First-principles data

Compound  System  Functional  Remark  Result
a-InGaZnO4 at a low density of 5.53 g/cm³  In atom (bonded to 5 O; to 6 O without the defect; 2.64 Å from the defect) at an O vacancy holding one H (charge -1; as H on metal; the missing O was bonded to 2 In and 1 Ga; nearest metals Ga at 2.0 Å, In at 2.6 Å, In at 2.9 Å, Ga at 2.9 Å and Zn at 3.3 Å)  r2SCAN  not checked against measurements; a learned potential made the glass; metals trap two of the electrons, and in HSE06 such forms are almost never as stable as charge +1; without the cell's charged background, about 0.2 eV higher per unit of positive charge; with the core hole its sign may differ  initial-state In 1s binding-energy shift (relative to its element's mean in the defect-free film) 0.27 eV; initial-state In 1s binding-energy shift (relative to the same atom without the defect) 0.37 eV
a-Al2O3 with an OH site density of 7.2 sites/nm²  MoOF4 adsorbed, slab cell with a surface area of 1.11 nm²  r2SCAN+rVV10  one patch of a glass that a learned potential made; the reference surface relaxed to a lower form; the slab has a lower form  change in the cell's dipole moment on adsorption (positive if its positive end points outward) -0.60 e Å; zero-point correction to the adsorption energy 0.03 eV; harmonic entropy of adsorption (250 °C, 1 bar) -183 J/(mol K)
gaseous Pd(hfac)2  name: bis(hexafluoroacetylacetonato)palladium  ωB97X-D3(BJ)  -  Pd-O distance (center to ligand) 1.982 Å; smallest O-Pd-O angle 86 degrees; largest O-Pd-O angle 180 degrees
perovskite SrHfO3 with 2 N substituting for O and 1 O vacancy per 8 formula units  minimum-energy configuration among those sampled, fully optimized, P1 symmetry, a ≤ b ≤ c in pseudocubic notation  PBEsol on r2SCAN+rVV10 geometries  not checked against measurements  mean Born effective charge of Sr along a 2.45 e; mean Born effective charge of Sr along b 2.50 e; mean Born effective charge of Sr along c 2.54 e; mean Born effective charge of Hf along a 5.48 e; mean Born effective charge of Hf along b 5.12 e; mean Born effective charge of Hf along c 5.63 e